Computed values

[HSEsol] Mo₂ReS₈V (space group P6̄m2): largest spin moment on one atom = 0.904 μB
[PBE+U] Eu₂Mn₁₂P₇ (space group P6̄): largest spin moment on one atom = 6.630 μB
[PBE+D2] rutile FeF2 (space group P42/mnm), -1% biaxial strain in the (001) plane: largest spin moment on one atom = 3.313 μB [experiment: unstrained FeF2 (P42/mnm): ordered moment = 4 μB (for Fe, 23 K)]
[HSE06] Cu2NiSe3 (space group P-6m2), at 4.5 GPa (remark: doubtful: the run may have ended in a false, metastable or unconverged electronic or spin state): largest spin moment on one atom = 1.063 μB
[HSE06@PBE] Rb2LiMoF6 (space group Fm-3m), on the lattice of Cs2LiMoF6: largest spin moment on one atom = 2.454 μB
[HSE06] LiCaTiH6 (space group F-43m), on the lattice of LiSrTiH6: largest spin moment on one atom = 0.744 μB
[r2SCAN] EuMg₂Sb₂ (space group P3̄m1), pressurized to 6 GPa: largest spin moment on one atom = 6.857 μB
[r2SCAN] GeNi₂O₇Sr₂ (space group P2₁): largest spin moment on one atom = 1.890 μB
[PBE+U] Ba₄Co₃F₁₄ (space group P6̄2m): largest spin moment on one atom = 2.770 μB
[PBE+U] ZnCr2Mn2O8 (space group Cmce): largest spin moment on one atom = 4.060 μB
[r2SCAN] Cu₆NiO₄ (space group P2₁2₁2): largest spin moment on one atom = 1.580 μB
[r2SCAN] Al₂CrF₉ (space group P3̄m1): largest spin moment on one atom = 2.840 μB